- Pd₆PtGa₂ (Fmmm): DFT (r2SCAN) zz component of the Pt electric-field-gradient tensor in its principal axis system 7.15 ×10²¹ V/m², ηQ(Pt) 0.46
- Mg14ZnMnO16 (P4/mmm): DFT (r2SCAN) molecular-field ordering temperature 147 K, Weiss constant θ -145 K, total magnon bandwidth W_mag 15 meV, maximum spin wave speed c_max 9.9 km s⁻¹
- NiAs-type IrSb, neutral Sb vacancy, under antimony-rich conditions: DFT (r2SCAN) (remark: ends as Ir on Sb's site, 4.8 Å from a vacancy of Ir) energy of formation 1.56 eV
- AgZnIrF₆ (P3̄1c): DFT (r2SCAN) zz component of the Ir electric-field-gradient tensor in its principal axis system -4.20 ×10²¹ V/m², ηQ(Ir) 0.00, Ir NQCC (absolute value) 82.8 MHz, highest NQR transition frequency for Ir 41.4 MHz
- Ti₈Ir₂Ga (C2/m): DFT (r2SCAN) zz component of the Ir electric-field-gradient tensor in its principal axis system 4.52 ×10²¹ V/m², ηQ(Ir) 0.06, Ir NQCC (absolute value) 89.2 MHz, highest NQR transition frequency for Ir 44.6 MHz
- La₂NiAu (Pmn2₁): DFT (r2SCAN) Au NQCC (absolute value) 303 MHz, highest NQR transition frequency for Au 156 MHz
- Ni₂Pd₆Au (C2/m): DFT (r2SCAN) Bader volume averaged over Ni sites 10.9 Å³, Bader volume averaged over Pd sites 15.2 Å³, Bader volume averaged over Au sites 17.3 Å³
- La3Pd8Au (R3m), 197Au Mössbauer spectrum: DFT (r2SCAN) quadrupole splitting (QS) at the Au site -0.57 mm/s, zz component of the Au electric-field-gradient tensor in its principal axis system -5.38 ×10²¹ V/m², ηQ(Au) 0.00
- Sr₆ZrO₈ (Fm3̄m), Nb dopant on a Zr site: r2SCAN with HSE06 band edges (remark: further charges may be stable) (0/1+) CTL above the VBM 4.61 eV, donor ionization energy (0/1+) 0.69 eV, acceptor ionization energy (1-/0) 5.06 eV, (1-/0) CTL below the CBM 0.24 eV
- Y₇Te₂ (Pnma): r2SCAN+rVV10 number of electrons per f.u. not assigned to any atom 0.15
- Cd₂FeGeO₄ (P1): r2SCAN+U vibrational contribution to the free energy at 298 K 9 meV/atom
- MgMnRhCu (I4̄m2): r2SCAN with spin–orbit coupling magnetocrystalline anisotropy coefficient -0.0097 MJ/m³, E_MAE -0.0034 meV per magnetic atom
- hexagonal BaAgP(0001) covered by orthorhombic TlI(010): r2SCAN+rVV10 with HSE06 band edges (remark: this method missed its lab check) CBM of TlI relative to BaAgP -0.76 eV
- CsTaB₂O₆ (Pmn2₁), B self-interstitial, under the most favorable growth conditions for the defect: r2SCAN with HSE06 band edges (remark: further charges may be stable) ΔEf(q = +3) with the Fermi energy at the VBM -8.44 eV, ΔEf(q = +2) with the Fermi energy at the VBM -4.93 eV, ΔEf(q = +1) with the Fermi energy at the VBM -1.23 eV
- Ti3TeCl7 (P3m1): hybrid DFT (HSE06) maximum magnitude of the atomic-sphere moment μ(Ti) 0.83 μB
- alpha-quartz germanium dioxide (P3₁21), complex formed by an Al dopant on a Ge site and a P dopant on a Ge site: hybrid DFT (HSE06) magnetic moment (q = +1) 1 μB, magnetic moment (q = 0) 0 μB
- YFe₃Ga₂ (P6/mmm): r2SCAN with spin–orbit coupling Y orbital moment for magnetization along the c axis -0.013 μB, Fe orbital moment for magnetization along the c axis 0.052 μB, Ga orbital moment for magnetization along the c axis -0.001 μB, yttrium orbital moment m_orb for S ∥ a -0.021 μB, iron orbital moment m_orb for S ∥ a 0.067 μB, gallium orbital moment m_orb for S ∥ a -0.003 μB
- Pt₂AuZn₄ (Cmmm), recoil-free γ-ray resonance absorption by gold-197: DFT (r2SCAN) quadrupole splitting (QS) at the Au site 3.25 mm/s, zz component of the Au electric-field-gradient tensor in its principal axis system 30.6 ×10²¹ V/m², ηQ(Au) 0.09
- a-Te-Ge-Sn (28 at.% Ge and 8 at.% Sn, balance Te): r2SCAN with HSE06's shift (remark: a learned potential made the glass; this method failed a lab check: Tauc gap, between like materials) calculated Eg (Tauc) 0.285 eV
- manganese selenate (MnSeO₄) (Cmcm): r2SCAN with spin–orbit coupling magnetocrystalline anisotropy coefficient 0.076 MJ/m³, E_MAE 0.037 meV per magnetic atom
- Ca₂SnS₃ (Immm): r2SCAN shifted to the HSE06 gap direct absorption coefficient at 589 nm 4.6 per μm
- CrFe₂Rh₉ (P4/mmm): r2SCAN with spin–orbit coupling Cr orbital moment for magnetization along the c axis 0.011 μB, Fe orbital moment for magnetization along the c axis 0.060 μB, Cr orbital moment for magnetization along [110] 0.003 μB, Fe orbital moment for magnetization along [110] 0.061 μB
- Sc2Co2Ge (C2/c): r2SCAN with spin–orbit coupling magnetocrystalline anisotropy coefficient 0.13 MJ/m³, E_MAE 0.031 meV per magnetic atom
- zirconium germanate (ZrGeO₄) (I4₁/a), Al dopant on a Ge site: r2SCAN with HSE06 band edges dFC (electron capture, initial charge state 0) 1.15 eV